Calculations on Cu(NO3)2 in Pmn21 with r²SCAN shifted to the HSE06 gap yield a photon energy at which the direct absorption coefficient reaches 1 μm⁻¹ of 3.97 eV, a calculated excess of the optical onset over the energy gap of 0.01 eV, a photon energy at which the direct absorption coefficient reaches 10 μm⁻¹ of 4.23 eV, a direct absorption coefficient at 589 nm of 0.00 per μm and a limiting efficiency of a 0.5-micrometre-thick solar cell based on the direct absorption spectrum of 0.0 %.
Calculations on Co(VO)₂(PO₄)₂ in P2₁/c with r²SCAN+U shifted to the HSE06 gap yield a photon energy at which the direct absorption coefficient reaches 1 μm⁻¹ of 3.46 eV, a calculated excess of the optical onset over the energy gap of 0.09 eV, a photon energy at which the direct absorption coefficient reaches 10 μm⁻¹ of 4.68 eV, a direct absorption coefficient at 589 nm of 0.00 per μm and a limiting efficiency of a 0.5-micrometre-thick solar cell based on the direct absorption spectrum of 1.3 %.